1. trigonal Sn3Br2I4 [P-3m1, no. 164], at 2 GPa: rev-vdW-DF2 volume 35 Å³/atom
2. monoclinic TiPt2Al5 [P2/m, no. 10]: EAM (force field) volume 16 Å³/atom